Simulation summary

r2SCAN + SOC run on AlZn₂AgTe₄ (I4̄2m), holes finished: thermopower S with 1e+18 carriers/cm³ at 600 K = 566 μV/K, thermopower S with 1e+19 carriers/cm³ at 600 K = 370 μV/K, thermopower S with 1e+20 carriers/cm³ at 600 K = 190 μV/K, thermopower S with 1e+21 carriers/cm³ at 600 K = 71 μV/K
HSE06 + SOC run on SrCdBi2 (I4/mmm), electrons finished: thermopower S with 1e+18 carriers/cm³ at 600 K = -91 μV/K, thermopower S with 1e+19 carriers/cm³ at 600 K = -92 μV/K, thermopower S with 1e+20 carriers/cm³ at 600 K = -97 μV/K, thermopower S with 1e+21 carriers/cm³ at 600 K = -41 μV/K